DFT results

| Crystal | Case | Method | Remark | Result |
|---|---|---|---|---|
| SiO2(101) (α-cristobalite, single SiOH: 4.9 nm⁻²) | Cl atom (in Cl2OV; bonded to V; one of 2 alike) of the adsorbed product of the step O-H* + VOCl3 → O-VOCl2* + HCl, adsorbed at an areal density of 0.61/nm² | HSE06 ΔSCF on r2SCAN+rVV10 geometries | its lab check passed, but had no case like this; the product may have lower forms | Cl 2p3/2 BE (vs. E_vac of the adsorbate-free surface, one-point calibration to experiment) 205.63 eV |
| gaseous germanium tetrachloride (GeCl4) | Cl atom (bonded to Ge; one of 4 alike), molecule in vacuo | PBEsol ΔSCF on r2SCAN+rVV10 geometries | - | Cl 2p3/2 binding energy (referenced to the vacuum level, calibrated to one measured line) 206.50 eV; Cl 2p3/2 binding energy shift relative to Cl bonded to H in gas-phase HCl -0.89 eV |